First-principles data

compound; symmetry; case; method; remark; ionization energy [eV]
BiAgSrBa; F-43m; (110) face, 5.7 Å film; r2SCAN meta-GGA; -; 2.78
Al2GaBP4; P3m1; (11-20) face, 5.5 Å film; r2SCAN meta-GGA; -; 5.26
GaAgO2; Pna2_1; (100) face, 13.6 Å film; DFT-LDA; -; 5.87
CdAs2; Pna2_1; (100) face, 10.3 Å film; PBEsol+D3(BJ); -; 4.63
SnMg3Se4; I-42m; (100) face, 6.1 Å film; r2SCAN meta-GGA; -; 5.46
ReOF2; -; Bi at the Re position (Bi(Re)) in a sheet, 1 in 8; optB88-vdW; -; 7.03
HfSr2Te4; Pbam; (010) face, 6.6 Å film; HSE06 hybrid DFT; -; 4.79
AsP5; Cm; two-dimensional (2D) nanosheet, 2 layers; HSE06+D3; doubtful; 5.35